Calculated properties

| Crystal | Symmetry | Functional | Calculated band gap [eV] |
|---|---|---|---|
| tetragonal Zr5H8 | I4/m | PBEsol | 0.00 |